Q: What does r2SCAN give for In2Ga3PAs4 (R3m)?
A: The formation energy per atom is -0.41 eV/atom.

Q: What does PBEsol give for YGe2TaO8 (I-4)?
A: The formation energy per atom is -2.53 eV/atom.

Task: estimate the r2SCAN result for cubic silver(I) oxide (Pn-3m) (remark: doubtful: it includes the strain energy of another functional's geometry).
Answer: formation energy per atom -0.15 eV/atom
When it is measured, the formation enthalpy is -31.05 kJ/mol (298.15 K).

Q: What does PBE+D3(BJ) give for Al3AsSb2 (P3m1)?
A: The formation energy per atom is -0.16 eV/atom.